Calculated properties

Formula, Space group, Case, Theory, Strain energy [meV/atom], "Average in-plane normal stress (+ tensile, − compressive) [GPa]"
La2InAl2Sb, Imm2, (001) in-plane biaxial strain of -1%, r²SCAN, 1.948, -1.153